Calculated properties

Q: What does r2SCAN+rVV10 give for monoclinic Ag2TeSe2 (C2/m)?
A: The current spin polarization (I_maj − I_min)/(I_maj + I_min) is 0.00 %, the root-mean-square Fermi speed ⟨v_F²⟩^(1/2) is 6.61 10⁵ m/s, the minimum directional plasma frequency is 1.92 eV, the ρλ product is 34.3 10⁻¹⁶ Ω m², the resistivity–mean free path product along the most favorable axis is 25.7 10⁻¹⁶ Ω m² and the product of bulk resistivity and mean free path along the least favourable axis is 71.5 10⁻¹⁶ Ω m².

Q: What does DFT (r2SCAN) give for monoclinic LiHf4Te8 (C2/m)?
A: The current spin polarization (I_maj − I_min)/(I_maj + I_min) is 0.00 %, the minimum directional plasma frequency is 0.84 eV, the largest principal plasma frequency is 2.91 eV, the ρλ product is 39.1 10⁻¹⁶ Ω m², the resistivity–mean free path product along the most favorable axis is 27.3 10⁻¹⁶ Ω m² and the product of bulk resistivity and mean free path along the least favourable axis is 286.6 10⁻¹⁶ Ω m².

Task: estimate the DFT (r2SCAN) result for rhombohedral PtTe (R-3m).
Answer: current spin polarization (I_maj − I_min)/(I_maj + I_min) 0.00 %, minimum directional plasma frequency 5.10 eV, largest principal plasma frequency 6.73 eV, ρλ product 11.3 10⁻¹⁶ Ω m², resistivity–mean free path product along the most favorable axis 9.9 10⁻¹⁶ Ω m² and product of bulk resistivity and mean free path along the least favourable axis 16.0 10⁻¹⁶ Ω m²

Task: estimate the r2SCAN+rVV10 result for tetragonal Ti2NbO6 (P42/mnm).
Answer: current spin polarization (I_maj − I_min)/(I_maj + I_min) 99 %, root-mean-square Fermi speed ⟨v_F²⟩^(1/2) 2.95 10⁵ m/s, minimum directional plasma frequency 2.54 eV, ρλ product 22.3 10⁻¹⁶ Ω m², resistivity–mean free path product along the most favorable axis 18.4 10⁻¹⁶ Ω m² and product of bulk resistivity and mean free path along the least favourable axis 25.0 10⁻¹⁶ Ω m²